DFT results

According to WC, MoPt2Ni (P4/mmm) has a DOS within ~0.2 eV of EF of 1.235 states/eV per atom, a Fermi velocity averaged over the Fermi surface of 2.745 10⁵ m/s, a spin polarization P close to the Fermi level of 16.78 % and a highest spin magnetic moment among all atomic sites of 0.810 μB. According to DFT-r2SCAN, cubic AlPd (P2_13) (+1% biaxial strain in the (001) plane) has a lowest optical phonon frequency at Γ (imaginary shown as negative) of 126.1 cm^-1. At the SOGGA level, ZrNb2CN2 (Imm2) shows a volume of 11.1 Å³ per atom. At the RPA@r²SCAN level, NaAgIn2S2Te2 (C2) shows an E_form of -0.68 eV per atom.